First-principles data

compound	symmetry	case	theory	result
ordered Zr0.5Ti0.5TaSi4	Amm2	neutral silicon on the tantalum site, 36-atom supercell	DFT (r2SCAN)	average nearest-neighbor outward relaxation at the defect site -0.030 Å; maximum host-atom displacement Δr_max 0.189 Å
Co2MoTi3	-	(101) surface slab, ~9 Å thick ({310} of the parent cubic lattice)	DFT (r2SCAN)	electronic density of states near the Fermi level (within about 0.2 eV) 1.023 states/eV per atom